First-principles data

## germanium at the Σ13 (510)[001] symmetric tilt boundary of body-centered cubic Mo, 0.76 nm² per solute atom
r2SCAN results
remark: this method missed its lab check
E_seg at the most favorable segregation site, relative to a substitutional site in bulk Mo (negative if bound): -1.00 eV